First-principles data

crystal & symmetry & case & theory & result \\
\hline
C$_{6}$Si$_{5}$Sn & P3m1 & uniaxially strained by -1% along [0001] & DFT-PBE & energy relative to the unstrained structure 1.732 meV atom⁻¹; uniaxial stress (tension positive) -4.790 GPa \\
Si$_{4}$TaTi$_{3}$ & Pmmm & under biaxial strain of +1.6% in the (001) plane & DFT-PBE & V/N 15.3 Å^3/atom \\
CuH$_{2}$NaS$_{2}$ & Pccm & - & DFT-PBE & a-axis lattice constant 4.840 Å; unit-cell parameter b 6.538 Å; c-axis lattice parameter 6.477 Å; calculated density 2.474 g/cm³; average nearest-neighbour interatomic distance 1.778 Å \\
ordered CdS$_{0.2}$Se$_{0.8}$ & I$\bar{4}$m2 & - & PET-OMAD-S (machine-learned potential) & V/N 27.4 Å^3/atom \\